DFT results

α-cristobalite SiO₂(101) surface with 4.9 single silanol groups per nm², N atom (in C12H30HfN3; bonded to 2 C and Hf; one of 3 alike) of the adsorbed product of the step O-H* + Hf(NEt2)4 → O-Hf(NEt2)3* + HNEt2, coverage 0.61 per nm² / r2SCAN+rVV10 (remark: the product may have lower forms) / r(N-C) 1.46 angstrom / r(N-Hf) 2.05 angstrom / height relative to the topmost heavy atom of the surface before adsorption 2.4 angstrom
hydroxyl-covered monoclinic HfO₂(001) with a bridging OH density of 7.6 × 10¹⁴ cm⁻², N atom (in C6H16HfN2; bonded to 2 C and Hf) of the adsorbed product of the step O-H* + O-Hf(NEtMe)3* → (O)2Hf(NEtMe)2* + HNEtMe (earlier: Hf(NEtMe)4 binds at O-H and loses NEtMe as HNEtMe), coverage 0.95 per nm² / r2SCAN+rVV10 (remark: the product may have lower forms) / r(N-C) 1.45 angstrom / r(N-Hf) 2.04 angstrom / height relative to the topmost heavy atom of the surface before adsorption 2.8 angstrom
Ru(0001) with a quarter monolayer of atomic oxygen adsorbed at hcp hollows in a (2×2) arrangement, N atom (bonded to C and N, and to Ru of the surface) of intact adsorbed 1,2,4-triazole, coverage 0.99 per nm² / r2SCAN+rVV10 / r(N-C) 1.34 angstrom / length of the N–N bond 1.35 angstrom / N–Ru(surf) bond length 2.14 angstrom / height relative to the topmost heavy atom of the surface before adsorption 1.0 angstrom
Si(100)(2×1) with 0.5 ML OH and 0.5 ML H paired on each dimer, with OH confined to one side of the row, N atom (bonded to 2 C and Zr; accepting an H bond from O; one of 4 alike) of intact adsorbed Zr(NMe2)4, coverage 0.85 per nm² / r2SCAN+rVV10 (remark: at best metastable, as a reacted form is lower) / r(N-C) 1.45 angstrom / r(N-Zr) 2.11 angstrom / accepted H-bond length (H···acceptor, O donor) 1.87 angstrom / height relative to the topmost heavy atom of the surface before adsorption 2.2 angstrom